Simulation summary

HSE predicts that an O vacancy near the interface of orthorhombic Hf0.5Zr0.5O2(100) on amorphous SiO2 (1.8 Å into the orthorhombic Hf0.5Zr0.5O2 from interface 1, at a site bonded to 2 Hf + 1 Zr) (remark: one site in one model; the defect moves or rebonds away from this site; this method missed its lab check) has a defect charge transition energy (+2/0) above the valence band edge of orthorhombic Hf0.5Zr0.5O2 of 4.95 eV, a transition level below conduction band of orthorhombic Hf0.5Zr0.5O2 (+2/0) of 0.62 eV, an Et − Ev (+2/0), a-SiO2 of 5.54 eV and an EC − Et (+2/0, a-SiO2) of 1.94 eV.